Simulation summary

B8 barium oxide, -2% biaxial strain in the (10-10) plane by r²SCAN+D4 => strain energy 7.546 meV/atom, mean in-plane stress (negative in compression) -2.815 GPa
Sc2Rh4Zn2B (I4/mmm) by r²SCAN+SOC => average volume per atom 14.2 Å3/atom
Mn2Fe3Pt5 (P4/mmm) by vdW-DF-cx (remark: not the ground state) => magnetization M 1.79 μB per atom
Hf8Ni4As3P (Cm), +1.5% biaxial strain in the (001) plane, other dimensions held by r²SCAN => average nearest-neighbor distance 2.531 Å, shortest Ni nearest-neighbour distance 2.335 Å, maximum first-shell bond length around nickel 3.023 Å
C13H10N4S5 (C2), at 2 GPa by r²SCAN+D3(BJ) => average volume per atom 10.9 Å3/atom
Nb2Mo2CN3 (P3m1), +1.2% uniaxial strain along [0001] by MACE-MPA-0 (machine-learned potential) => average volume per atom 10.7 Å3/atom
Sc2Ir2Al (Immm) by r²SCAN => near-Fermi-level density of states (DOS, window half-width ≈ 0.2 eV) 0.454 states/eV per atom, Voigt–Reuss–Hill shear modulus 49.72 GPa, E_VRH 134.7 GPa, ν (Hill average) 0.354, v_L (polycrystal) 4.838 km s⁻¹, isotropic aggregate V_S 2.298 km s⁻¹
TaMoAsP (Imm2) by r²SCAN => near-Fermi-level density of states (DOS, window half-width ≈ 0.2 eV) 0.357 states/eV per atom, mean Fermi velocity ⟨v_F⟩ 5.046 10⁵ m/s
BeAg2SiTe3S (P1) by LDA => formation energy from the elements -0.22 eV per atom
Cd3HgZn4Se8 (R3m) by Stillinger-Weber (force field) (remark: without LO-TO splitting) => maximum zone-center phonon frequency (no LO-TO splitting) 321 1/cm
InSCl (R3m) by HSE06+BSE => refractive index at 589 nm including excitonic effects 2.352
Co3Cu8 (C2/m) by PBEsol+DMFT => calculated band-gap energy 0.00 eV